- Mg₂Se₃S in Pm, No. 6: PET-MAD-S 1.6 (machine-learned potential) (remark: doubtful: the cell and its end members may not have kept one structure) energy of mixing from MgSe2 and MgS2 in the R-3m structure 13.66 meV/atom
- MgSeS in Cm, No. 8: hybrid DFT (HSE06) energy of mixing from MgSe2 and MgS2 in the R-3m structure 19.89 meV/atom